DFT results

C2 N1 Ti6 in P4₂/mnm was studied in r²SCAN, where its mean atomic volume equals 13 Å³ per atom.

A (112̄0)-oriented surface of Al1 Ir1 Zr1 in P6̄2m was studied in r²SCAN, where its surface formation energy equals 2.0 J m-2.

Sc6Te3Se2 in C2/m was studied in r²SCAN, harmonic, where its minimum optical phonon frequency at q = 0 (r2SCAN, imaginary given as negative) equals 51 cm^-1, its frequency of the top phonon branch at Γ at the r2SCAN level, ignoring LO-TO splitting equals 258 cm^-1, its ω_min at cell-doubling q-points (r2SCAN, negative if imaginary) equals 22 cm^-1, its r2SCAN most negative phonon frequency (0 if no imaginary modes) equals 0 cm^-1, its r²SCAN maximum phonon frequency ω_max equals 259 cm^-1 and its centre of gravity of the r²SCAN vibrational density of states equals 146 cm^-1.

Within r²SCAN, CaCu3Ga2Sb2O12 in Pn-3 is found to have a mean atomic volume of 10 Å³ per atom.

AgTaN2 in I-42d was studied in r²SCAN, where its electronic contribution to the dielectric constant equals 7.58, its min. optical phonon freq. (Γ point) equals 56 cm^-1 and its maximum zone-center phonon frequency with LO-TO splitting equals 950 cm^-1.

A (130)-oriented surface of C1 Ge1 Zr3 in Cmcm was studied in r²SCAN, where its vacuum work function equals 3.9 eV.

As1 Ir1 Te1 in P2₁3 was studied in r²SCAN+rVV10, where its mean atomic volume equals 20 Å³ per atom.

Within HSE, Cd1 Sb4 Se7 in C2/m is found to have a computed smallest direct gap of 0.68 eV and a computed energy gap including spin-orbit interaction of 0.55 eV.

Hf1 N3 Ta1 in Pnma was studied in HSE, where its minimum anti-site pair energy equals 0.65 eV.

Mn3 Pt7 in Cmmm was studied in r²SCAN, where its ρ_calc equals 17.02 g cm⁻³, its energy above the lowest-energy combination of other phases equals 6 meV atom⁻¹, its cohesive energy equals 5.50 eV per atom and its N(EF) equals 0.60 per eV per atom.

Ge3 Ni5 in C2/c was studied in revTPSS, where its ρ_calc equals 8.92 g cm⁻³ and its N(EF) equals 0.61 per eV per atom.

Within r²SCAN, a (211)-oriented surface of Ga2 Zr3 in P4/mbm is found to have a vacuum work function of 3.9 eV.

K1 Lu1 Te2 in R3̄m was studied in r²SCAN+rVV10, where its ρ_calc equals 5.78 g cm⁻³, its energy above the lowest-energy combination of other phases equals -154 meV atom⁻¹ and its cohesive energy equals 4.20 eV per atom.

Within r²SCAN, the (111) surface of La3ScO6 in Ia-3 is found to have a surface formation energy of 0.7 J m-2.

A (001)-oriented surface of Bi1 Ge4 P15 Si4 Zn8 in P1 was studied in r²SCAN (remark: may be polar), where its surface formation energy equals 0.9 J m-2.

Ce2 Cu5 Ni5 in Pmmm was studied in r²SCAN, where its enthalpy of formation equals -0.2 eV per atom.

Within the study of a defect (r²SCAN, against HSE06's band edges), P-site Sn (SnP) in Ga1 N4 P1 Zn2 in I4̄ is found to have an E_f(defect) at EF = (EV + EC)/2 for the most favorable chemical potentials of 3.89 eV and a defect formation energy at mid-gap on the lowest-energy site under the most favorable growth conditions of 3.89 eV.

The (201) surface of PaB4 in P4/mbm was studied in r²SCAN+rVV10, where its vacuum work function equals 3.4 eV.

Within RPBE, the (111) surface of L12 PdCu3 in Pm-3m is found to have a RPBE-calculated hydrogen adsorption energy ΔE_H* of -0.171 eV.

A (111)-oriented surface of ordered Sn₀.₁₂₅Si₀.₈₇₅ in P4̄3m was studied in r²SCAN (remark: may be polar), where its surface formation energy equals 1.4 J m-2.

scheelite-type ScVO4 in I41/a was studied in r²SCAN, where its magnetic moment per atom equals 0.0 Bohr magnetons per atom.

Within r²SCAN, a (117)-oriented surface of Cr1 Fe4 in Fmmm is found to have a vacuum work function of 4.5 eV.

Within r²SCAN, Hg1 Mg2 S3 in Fdd2 is found to have an energy separation to the next conduction band at the CBM of 1.11 eV, a minimum splitting between the top two valence bands near the VBM of 0.00 eV, a mh* along the lightest direction of 0.84 m0, a largest principal effective mass of holes of 8.33 m0, a magnitude of the exchange splitting of the valence band edge of 0.00 eV and a separation ΔE between the top valence band and the next lower band at the hole band edge of 0.03 eV.

ordered NiGe₀.₁₂₅Si₀.₈₇₅ in P1̄ was studied in r²SCAN, where its ρ_calc equals 6.35 g cm⁻³, its energy above the lowest-energy combination of other phases equals 12 meV atom⁻¹, its cohesive energy equals 5.06 eV per atom and its N(EF) equals 0.26 per eV per atom.